Within HSE06, Ti on Zr's site next to a vacancy of O in monoclinic ZrO2 (P21/c) (charge 0, spin 1, on the O site with 3 Zr at a mean 2.09 Å, about C1 symmetry, nucleus: Zr with 6 O at 2.04 to 2.16 Å, 4.14 Å from the atom with the most spin) (remark: not checked against measurements) is found to have a quadrupole interaction constant eQV_zz/h for zirconium-91 of -65.1 MHz and an asymmetry parameter η of 0.37.